According to HSE06-D3(BJ)//r2SCAN+rVV10 with a CCSD(T) cluster correction, the etch step (*O)3Si(CH3) + HF(g) + H2O(g) → (*O)2SiF(CH3) + *OH + H2O(g) (HF breaking the Si-O back bond, with H2O as the proton's relay) on α-cristobalite SiO$_2$(101) with 4.9 Si-CH$_3$ per 100 Å² (computational cell spanning 1.63 nm² in the surface plane) (remark: r2SCAN+rVV10 missed its lab check on barriers) has an activation energy from the adsorbed state of 1.43 eV, a ΔE‡ measured from the separated reactants of 0.66 eV and a back-reaction barrier from an intermediate of 0.21 eV. At the rev-vdW-DF2//r2SCAN+rVV10 level, the etch step (*Ge)(*GeH)Ge(OH)2 + H2O(g) → (*GeH)Ge(OH)3 + *GeH (H2O breaking the Ge-Ge back bond; once the site has reacted with 1 H2O) on Ge(110) with a monolayer of H (one on each outermost Ge atom) (computational cell spanning 1.36 nm² in the surface plane) (remark: r2SCAN+rVV10 missed its lab check on barriers) shows an activation energy from the adsorbed state of 0.93 eV, a ΔE‡ measured from the separated reactants of 0.48 eV and a reverse barrier of 0.83 eV.